## (11-20)-oriented AlInPAs surface (space group R3m), 6.2-Å-thick slab
RPBE+D3 results
E_vac − E_CBM: 4.62 eV